With AM05, we obtain for D022 TiAl3 (space group I4/mmm, No. 139) a density of states within about 0.4 eV of the Fermi energy of 0.456 states/eV per atom.
Calculations on the Dy-Cu-Sn compound DyCuSn (space group P63mc, No. 186) with GGA-PBEsol yield a degree of spin polarisation around EF of -90.40 % and a maximum atom-resolved spin moment of 4.729 μ_B.